DFT results

Compound	System	Method	Remark	Result
InGaZnO4 (amorphous)	O atom (bonded to 1 In, 1 Ga and 1 Zn; 1.81 Å from the defect) at interstitial H (charge -1; as a hydroxyl; nearest metals Ga at 2.6 Å, Zn at 2.6 Å, Zn at 2.7 Å, In at 3.0 Å and Ga at 3.2 Å)	LAK on r²SCAN geometries	such values missed their lab check; a learned potential made the glass; it may ionize in a larger cell; metals trap two of the electrons, and in HSE06 such forms are almost never as stable as charge +1; includes a lasting rearrangement of the glass	oxygen-17 quadrupolar coupling C_Q 3.79 MHz
In-Ga-Zn oxide (amorphous, 1:1:2 metal atomic ratio)	O atom (bonded to 1 In, 1 Ga and 2 Zn; 3.35 Å from the defect) at an O vacancy holding one H (charge +1; as H on metal; the missing O was bonded to 2 In and 2 Zn; nearest metals In at 1.9 Å, Zn at 2.5 Å, In at 2.6 Å, Zn at 3.0 Å and Zn at 3.4 Å)	DFT (r2SCAN)	such values missed their lab check; a learned potential made the glass	oxygen-17 quadrupolar coupling C_Q 4.28 MHz; electric-field-gradient (EFG) asymmetry η 0.63
In2O3 (amorphous)	O atom (bonded to 4 In at 2.08 to 2.37 Å), defect-free, melt-quenched sample 2	r²SCAN with semicore states	such values missed their lab check; a learned potential made the glass	oxygen-17 quadrupolar coupling C_Q -2.75 MHz
In-Ga-Zn oxide (amorphous, 3:1:1 metal atomic ratio)	O atom (bonded to 3 In; 3.98 Å from the defect) at an O vacancy holding one H (charge -1; as H on metal; the missing O was bonded to 2 In and 1 Ga; nearest metals Ga at 1.9 Å, In at 2.2 Å, In at 2.5 Å, In at 3.5 Å and In at 3.7 Å)	HSE06 on r²SCAN geometries	such values missed their lab check; a learned potential made the glass; it may ionize in a larger cell; metals trap two of the electrons, and in HSE06 such forms are almost never as stable as charge +1	oxygen-17 quadrupolar coupling C_Q -2.83 MHz
amorphous Ga-Zn oxide (Ga:Zn = 1:2)	O atom (bonded to 1 Ga and 3 Zn at 1.84 to 2.10 Å), defect-free, quenched sample 1	DFT (r2SCAN)	such values missed their lab check; a learned potential made the glass	oxygen-17 quadrupolar coupling C_Q -1.99 MHz; electric-field-gradient (EFG) asymmetry η 0.81
In-Ga-Zn oxide (amorphous, 2:2:1 metal atomic ratio)	O atom (of a hydroxyl; neighbours Ga at 1.93 Å (which has 4 O), Zn at 2.05 Å (4 O), In at 2.24 Å (6 O); H at 0.980 Å; 0.98 Å from the defect) at interstitial H (charge +1; as a hydroxyl; nearest metals Ga at 2.4 Å, Zn at 2.6 Å, In at 2.7 Å, Ga at 2.8 Å and In at 2.9 Å)	HSE06 on r²SCAN geometries	such values missed their lab check; a learned potential made the glass	oxygen-17 quadrupolar coupling C_Q -5.00 MHz; electric-field-gradient (EFG) asymmetry η 0.33
amorphous In-Zn-O with In:Zn = 1:3	O atom (bonded to 2 In and 2 Zn; 3.88 Å from the defect) at an O vacancy (charge 0; the missing O was bonded to 1 In and 3 Zn; nearest metals Zn at 1.7 Å, Zn at 1.9 Å, In at 2.2 Å, Zn at 2.4 Å and Zn at 3.1 Å)	HSE06 on r²SCAN geometries	such values missed their lab check; a learned potential made the glass; it may ionize in a larger cell	oxygen-17 quadrupolar coupling C_Q 3.71 MHz
In-Ga-Zn oxide (amorphous, 1:3:2 metal atomic ratio)	O atom (bonded to 2 In and 2 Ga at 1.84 to 2.61 Å), defect-free, melt-quenched sample 1	HSE06 on r²SCAN geometries	such values missed their lab check; a learned potential made the glass	oxygen-17 quadrupolar coupling C_Q 5.67 MHz
amorphous In-Ga-Zn oxide (In:Ga:Zn = 1:2:1)	O atom (bonded to 2 In and 2 Zn; 3.10 Å from the defect) at an O vacancy holding one H (charge -1; as H on metal; the missing O was bonded to 1 In, 1 Ga and 1 Zn; nearest metals In at 2.0 Å, Zn at 2.1 Å, Ga at 2.6 Å, Ga at 3.2 Å and Zn at 3.5 Å)	HSE06 on r²SCAN geometries	such values missed their lab check; a learned potential made the glass; metals trap two of the electrons, and in HSE06 such forms are almost never as stable as charge +1; includes a lasting rearrangement of the glass	oxygen-17 quadrupolar coupling C_Q 1.67 MHz
In-Ga-Zn oxide (amorphous, 4:2:3 metal atomic ratio)	O atom (bonded to 3 In; 3.62 Å from the defect) at interstitial H (charge -1; as H on metal; nearest metals In at 1.7 Å, In at 2.4 Å, In at 3.1 Å, Zn at 3.3 Å and Zn at 3.6 Å)	HSE06 on r²SCAN geometries	such values missed their lab check; a learned potential made the glass; usually not the lowest form at this charge	oxygen-17 quadrupolar coupling C_Q 6.49 MHz
amorphous Ga-Zn oxide (Ga:Zn = 1:1)	O atom (bonded to 3 Ga; 2.93 Å from the defect) at an O vacancy holding one H (charge +1; as H on metal; the missing O was bonded to 2 Ga and 2 Zn; nearest metals Ga at 1.8 Å, Zn at 2.0 Å, Ga at 2.5 Å, Zn at 2.7 Å and Zn at 2.9 Å)	LAK on r²SCAN geometries	such values missed their lab check; a learned potential made the glass	oxygen-17 quadrupolar coupling C_Q 4.89 MHz
amorphous In-Ga oxide (In:Ga = 3:1)	O atom (bonded to 2 In and 1 Ga; to 3 In and 1 Ga without the defect; 2.47 Å from the defect) at an O vacancy (charge +2; the missing O was bonded to 3 In and 1 Ga; nearest metals In at 2.2 Å, Ga at 2.3 Å, In at 2.3 Å, In at 2.8 Å and Ga at 3.1 Å)	DFT (r2SCAN)	such values missed their lab check; a learned potential made the glass	oxygen-17 quadrupolar coupling C_Q 5.36 MHz; electric-field-gradient (EFG) asymmetry η 0.57